First-principles data

At the optB88-vdW//rev-vdW-DF2 level, CH3OH(ads) on Rh(211) (1.7 CH3C5H4/nm² preadsorbed) (slab cell with a surface area of 1.78 nm²) (remark: the same calculation in rev-vdW-DF2 missed its lab check on clean surfaces; the layer has a lower arrangement that the search missed; the clean surface's cell may differ in width) shows a shift in adsorption energy vs. the clean surface (positive if weaker) of -0.01 eV.
According to optB88-vdW//rev-vdW-DF2, Pt(CH3)3Cp adsorbed on Si-terminated PtSi(011) (axes b < a < c) precovered with 3.8 N(CH3)2 per nm² (slab cell with a surface area of 1.58 nm²) (remark: the same calculation in rev-vdW-DF2 missed its lab check on clean surfaces; it binds differently on the clean surface) has a shift in adsorption energy vs. the clean surface (positive if weaker) of 0.19 eV.
According to r2SCAN+rVV10//rev-vdW-DF2, adsorbed SiH3SiH2SiH2 on the silicon-terminated (110) surface of Mo3Si already bearing 3.7 PF3 per square nanometer (slab cell with a surface area of 1.35 nm²) (remark: the same calculation in rev-vdW-DF2 missed its lab check on clean surfaces; an adsorbate has partly split) has a shift in adsorption energy vs. the clean surface (positive if weaker) of 0.65 eV.
According to r2SCAN+rVV10//rev-vdW-DF2, adsorbed SiH3SiH2 on the silicon-terminated (10-12) surface of NbSi2 already bearing 7.8 CH3 per square nanometer (slab cell with a surface area of 1.53 nm²) (remark: the same calculation in rev-vdW-DF2 missed its lab check on clean surfaces; the surface itself rearranges; the layer rearranges into a higher form than its reference, and a lower one may exist; an adsorbed state may be short-lived; may include a further rebuilding of the surface; the clean surface was searched harder than the layer) has a shift in adsorption energy vs. the clean surface (positive if weaker) of 1.16 eV.
At the RPBE//rev-vdW-DF2 level, SiH3SiHSiH3 adsorbed on Co/Si-terminated CoSi(100) precovered with 1.3 iPr-amd per nm² (1.56 nm² cell, iPr-amd: N,N'-diisopropylacetamidinate) (remark: the same calculation in rev-vdW-DF2 missed its lab check on clean surfaces; the clean surface's cell may differ in width) shows a shift in adsorption energy vs. the clean surface (positive if weaker) of 1.57 eV.
At the r2SCAN+rVV10//rev-vdW-DF2 level, Si2H6 adsorbed on Si-terminated C54-TiSi2(111) precovered with 15.4 F per nm² (1.36 nm² cell) (remark: the same calculation in rev-vdW-DF2 missed its lab check on clean surfaces; the surface itself rearranges; the layer rearranges into a lower form than its reference; it may split as it lands; an adsorbed state may be short-lived; the layer has a lower arrangement that the search missed; may include a further rebuilding of the surface; it binds differently on the clean surface) shows a shift in adsorption energy vs. the clean surface (positive if weaker) of 0.30 eV.
At the r2SCAN+rVV10//rev-vdW-DF2 level, SiH4 adsorbed on Si-terminated CoSi2(111) precovered with 2.7 Me-amd per nm² (1.49 nm² cell, Me-amd: N,N'-dimethylacetamidinate) (remark: the same calculation in rev-vdW-DF2 missed its lab check on clean surfaces; the layer rearranges into a lower form than its reference; the layer has a lower arrangement that the search missed; the clean surface's cell may differ in width) shows a shift in adsorption energy vs. the clean surface (positive if weaker) of -0.22 eV.
At the RPBE//rev-vdW-DF2 level, IrF6(ads) on CO-precovered Ir(211) with a CO areal density of 7.3 × 10^14 cm⁻² (slab cell with a surface area of 1.09 nm²) (remark: the same calculation in rev-vdW-DF2 missed its lab check on clean surfaces; an adsorbed state may be short-lived; the layer has a lower arrangement that the search missed; it binds differently on the clean surface) shows a shift in adsorption energy vs. the clean surface (positive if weaker) of 1.01 eV.